First-principles data

## Au6LiAg (Cmmm), +1.5% uniaxial strain along [010]
DFT-HSE06 results
density of states within about 0.2 eV of the Fermi level: 0.232 states/eV per atom
energy relative to the unstrained cell: 0.432 meV/atom
uniaxial stress, positive in tension: 0.315 GPa

## tetragonal MnFe2Pd3 (P4/mmm), at the lattice parameters of MnFe2Co3
DFT-PBEsol results
remark: without LO-TO splitting
highest zone-center phonon: 323 cm-1

## defect chalcopyrite CdGa2Te4, at the lattice parameters of MgGa2Te4
AM05 results
calculated band gap: 1.23 eV

## Sn5GeSi4C2 (Cm)
PET-OMAD-S (machine-learned potential) results
formation energy: 0.32 eV/atom